First-principles data

compound & symmetry & system & theory & integrated spin magnetization in the atom's Voronoi volume [electrons] & d contribution to the site's PAW-sphere spin magnetisation [electrons] \\
\hline
HfZrO4 & Pc & La on Zr's site next to Ti on Hf's site, polar orthorhombic phase, Hf and Zr in alternate (001) planes, charge -2, spin 1/2, about C1 symmetry, nucleus: Hf with 7 O at 2.04 to 2.23 Å, 3.49 Å from the atom with the most spin & HSE06 & 0.001 & 0.001 \\